Simulation summary

| Crystal | Space group | System | Functional | Theoretical energy band gap [eV] |
|---|---|---|---|---|
| ScGe<sub>2</sub>SbSe<sub>5</sub> | #156 | two-dimensional structure, 1 layer | vdW-DF-C09 | 0.84 |